Simulation summary

At the r2SCAN ΔSCF on r2SCAN+rVV10 geometries level, a surface Hf atom (bonded to 6 O, and to N of the adsorbate; 1.5 Å below the adsorbate-free surface's top heavy atom; one of 2 alike) beside the adsorbed product of the step O-Hf(NEtMe)3* + O → O-Hf(NEtMe)2(NMeCHMe)* + OH (earlier: Hf(NEtMe)4 binds at O-H and loses NEtMe as HNEtMe) on hydroxylated m-HfO2(-111) with terminal and bridging OH coverages of 2.3 and 2.3 nm⁻² (adsorbed at an areal density of 0.76/nm²) (remark: its lab check passed, but had no case like this; the product may have lower forms; less sure for a transition metal in a compound) shows an initial-state part of BE(Hf 4f7/2) − BE(substrate Hf 4f7/2) of 0.05 eV.